Simulation summary

YIn2Bi in P4/mmm by r2SCAN+rVV10 => L* value 86, a* 0.00, colour coordinate b* 3, chroma in the CIE L*a*b* colour space 3
SnPdRh₂Sc₄ in R3̄m by r²SCAN => L* value 64, a* 8, colour coordinate b* -5, chroma in the CIE L*a*b* colour space 9
FeCrNb₂ in P4/mmm by r²SCAN => L* value 81, a* 0.00, colour coordinate b* -1, chroma in the CIE L*a*b* colour space 1
Al₈PtSc₂ in P4/mmm by r²SCAN => L* value 80, a* -1, colour coordinate b* -1, chroma in the CIE L*a*b* colour space 2